{"compound": "monoclinic Pd2AsSe3", "space_group": "C2/m, #12", "method": "r²SCAN", "ratio of absorption cross-section to particle volume for a small sphere suspended in water at wavelengths of 400 to 700 nm [μm²/μm³]": 13, "ratio of absorption cross-section to particle volume for a small sphere suspended in water at wavelengths of 700 to 1350 nm [μm²/μm³]": 3.6}
{"compound": "orthorhombic V3CSb", "space_group": "Cmcm, #63", "method": "r²SCAN", "V 3d PDOS per atom integrated over occupied states": 4.0, "barycentre of the filled part of the V 3d band referenced to the Fermi energy [eV]": -2.21, "C 2p PDOS per atom integrated over occupied states": 3.4, "barycentre of the filled part of the C 2p band referenced to the Fermi energy [eV]": -4.49, "Sb 5s PDOS per atom integrated over occupied states": 1.5, "barycentre of the filled part of the Sb 5s band referenced to the Fermi energy [eV]": -10.74}
{"compound": "Ir2PtZn6", "space_group": "P6/mmm", "method": "r²SCAN", "shortest Zn–Zn bond length [angstrom]": 2.36, "shortest Ir–Ir bond length [angstrom]": 2.75, "shortest Pt–Pt bond length [angstrom]": 2.75}
{"compound": "tetragonal CaAg4Au4", "space_group": "I4/mmm, #139", "method": "r²SCAN", "Vzz(Ca) [×10²¹ V/m²]": -2.42, "EFG asymmetry parameter η at the Ca site": 0.00, "magnitude of CQ(Ca) [MHz]": 2.39, "position of the highest-frequency peak in the calcium NQR spectrum [MHz]": 0.511, "Vzz(Ag) [×10²¹ V/m²]": 5.72, "EFG asymmetry parameter η at the Ag site": 0.27}
{"compound": "monoclinic NaAlSeS", "space_group": "Cc, #9", "method": "r²SCAN", "Al 3p PDOS per atom integrated over occupied states": 1.6, "Se 4p PDOS per atom integrated over occupied states": 4.9, "Se 4p-band center vs. VBM (occupied states) [eV]": -1.29, "S 3p PDOS per atom integrated over occupied states": 4.9, "S 3p-band center vs. VBM (occupied states) [eV]": -1.80}
{"compound": "triclinic C6H12MgO14P2", "space_group": "P-1, #2", "method": "r2SCAN+rVV10 shifted to the HSE06 gap", "refractive index n (λ → ∞)": 1.62, "high-frequency relative permittivity": 2.63, "real refractive index (589 nm)": 1.64, "double refraction at long wavelengths": 0.222, "optical birefringence at 589 nm": 0.247, "Abbe coefficient": 40}
{"compound": "PbP2O6", "space_group": "P21/c", "method": "r²SCAN", "shortest P–O bond length [angstrom]": 1.49, "shortest Pb–O bond length [angstrom]": 2.43}
{"compound": "tetragonal Ba5Cu2In", "space_group": "I4/mcm, #140", "method": "r²SCAN", "bare Drude plasma energy [eV]": 1.75, "minimum unscreened plasma energy over polarizations [eV]": 1.57, "ħω of the lowest plasmon [eV]": 8.03, "plasmonic quality factor −ε1/ε2 at 633 nm": 0.48, "fraction of incident sunlight absorbed by an opaque specimen [%]": 43, "visible transmittance T_vis at a film thickness of 10 nm [%]": 44}